Computed values

With HSE06, we obtain for a C dangling bond (backed by three Si) near the interface of SiO2 on the polar faces of 4H-SiC (model 4) (0.9 Å into the 4H-SiC from interface 2, the C face, (000-1), of 4H-SiC against SiO2) (remark: one site in one model; this method failed its lab check) a transition level above valence band of 4H-SiC (0/-1) of 1.70 eV.